Calculated properties

Compound  Case  Functional  Remark  Result
BCl3 on the bare Si(111) (2×2) adatom–rest-atom surface  coverage 0.65 per nm², reacted: split into BCl2 (on Si) and Cl (on Si), 1 B-Cl bond opened  r2SCAN+rVV10  this method missed its lab check; other products may be lower  adsorption energy with surface reaction, referenced to the gas-phase molecule (exothermic negative) -1.94 eV
gas-phase dissociative ionization e⁻ + ZnMe(SiMe3) → Zn(SiMe3)⁺ + CH3 + 2 e⁻  -  CCSD(T)//ωB97X-D3(BJ)  not checked against measurements  0 K thermochemical threshold energy 9.00 eV
zinc blende AlN with Ti on 8.33% of the cation sites and C on 8.33% of the anion sites  stress-free, one quasi-random Al44Ti4C4N44 cell  GGA-PBEsol  not checked against measurements  energy relative to the wurtzite phase 45.9 meV per formula unit
magnesium monoxide (MgO)  Nb(Mg), charge +1, spin 1, about D4h symmetry, nucleus: O with 1 Nb at 2.11 Å and 5 Mg at 2.12 to 2.15 Å, 2.11 Å from the atom with the most spin, mean of 4 alike  PBEsol on HSE06 geometries  -  ¹⁷O A_iso 1.05 MHz; ¹⁷O anisotropic HFCC A_aniso (A∥ = A_iso + 2A_aniso) -3.88 MHz; quadrupolar coupling constant χ of oxygen-17 1.15 MHz; site spin magnetisation (Voronoi-cell integration) 0.064 electrons
cyclo[C(CH3)(NCH3)N(CH3)SiH](ads) → SiHC(CH3)(NCH3)2(ads) on Co(0001)  -  harmonic transition-state theory on r2SCAN+rVV10//rev-vdW-DF2  the same calculation in rev-vdW-DF2 missed its lab check on barriers; its magnetic state may differ from rev-vdW-DF2's; the barrier may be far too high, as the path may not begin at the reactant's lowest pose; only an estimate, as no saddle converged  log10 kb(300 °C) in s⁻¹, backward reaction -2.6
O interface diffusion at the Ir(111) ∥ β-Si3N4(0001) CSL interface  matched at 25:3 surface cells, rotated by 30°, Si3N4 strained by 3.2% and 3.2%  GGA-PBEsol  the same calculation in r2SCAN missed its lab check; an idealized interface; metastable, as the host can rebuild around the defect; some host atoms leave their sites in the lowest form  O_i migration barrier, [-101] direction 2.29 eV; O_i migration barrier, [1-21] direction 2.29 eV
Br in place of one Ti atom 5.1 Å below the Si/Ti-terminated TiSi(210) surface  axes b < c < a  BEEF-vdW on rescaled rev-vdW-DF2 geometries  the same calculation in rev-vdW-DF2 missed its lab check on pure metals  E_sub (Br from HBr(g) − ½H2(g), Ti to Ti(s)) 6.12 eV
amorphous InGaZnO_x (In/Ga/Zn molar ratio 5/1/3)  In atom (bonded to 5 O; 2.48 Å from the defect) at interstitial H (charge -1; as a hydroxyl; nearest metals Zn at 2.3 Å, Zn at 2.4 Å, In at 2.5 Å, Zn at 2.7 Å and Ga at 2.8 Å)  r²SCAN  not checked against measurements; a learned potential made the glass; the structure isn't a minimum in HSE06; it may ionize in a larger cell; metals trap two of the electrons, and in HSE06 such forms are almost never as stable as charge +1; includes a lasting rearrangement of the glass; without the cell's charged background, about 0.2 eV higher per unit of positive charge; with the core hole its sign may differ  ΔEB(In 1s, initial state) with respect to the pristine-film In average 0.21 eV; initial-state In 1s core-level shift (CLS) from the same atom's binding energy in the pristine structure 0.15 eV
surface-chlorinated rutile-type TiO2(110) with Cl areal densities of 2.6 nm⁻² (terminal) and 2.6 nm⁻² (bridging)  etch step *TiCl2 + HF(g) → *TiCl2-F + H (on 1 O), where F is shared with Ti (HF splitting its H-F bond), at a site where one Ti atom starts bonded to O at 1.83, O at 1.84, O at 1.96, O at 2.01, Cl at 2.47, Cl at 2.50 Å, 1.15 nm² cell  r2SCAN+rVV10  includes the strain of a crowded layer; sensitive to the slab's thickness; the saddle covers only a later part of the step  zero-point vibrational energy correction to the barrier from the adsorbed state 0.00 eV; ZPE correction to the transition-state energy (vs. separated reactants) 0.07 eV
α-cristobalite SiO2(101) with 4.9 nm⁻² of single (non-geminal) silanols and 3.7 nm⁻² of added HCl  recoil ejection of H from the surface, kick along the outward normal to the H atom and not to its ligands, which has 1 H-Cl bond to the surface or its ligands and lies 0.40 Å below the highest atom, 1.63 nm² cell at 0 K  RPBE on r2SCAN geometries  not checked against measurements  energy required to fully detach neutral H without re-optimisation of any atomic positions 4.14 eV
hydroxylated monoclinic ZrO2(001) surface (7.5 bridging OH/nm²)  surface Zr atom (bonded to 6 O, and to O of the adsorbate; 1.0 Å below the adsorbate-free surface's top heavy atom) beside the adsorbed product of the step O-H* + AlMe2(OiPr) → O-AlMe(OiPr)* + CH4, coverage 0.93 per nm²  r2SCAN ΔSCF on r2SCAN+rVV10 geometries  its lab check passed, but had no case like this; the product may have lower forms; less sure for a transition metal in a compound  Zr 3d5/2 binding energy shift relative to the substrate peak -0.08 eV; initial-state part of BE(Zr 3d5/2) − BE(substrate Zr 3d5/2) -0.24 eV; relaxation contribution to the Zr 3d5/2 chemical shift with respect to the substrate peak 0.16 eV
initially clean Al(110) with 6.7 F atoms added per nm²  recoil ejection of F from the surface, kick along the outward normal to the F atom, which has 1 F-Al bond to the surface and is outermost, 0.90 nm² cell at 0 K, one trajectory after a recoil of 8.173 eV  r2SCAN molecular dynamics  -  net potential-energy increase ΔEp after 6.17 fs 1.82 eV; net potential-energy increase ΔEp after 13.52 fs 3.78 eV; net potential-energy increase ΔEp after 21.04 fs 5.01 eV; net potential-energy increase ΔEp after 32.37 fs 6.08 eV; net potential-energy increase ΔEp after 46.26 fs 6.60 eV; net potential-energy increase ΔEp after 59.25 fs 6.56 eV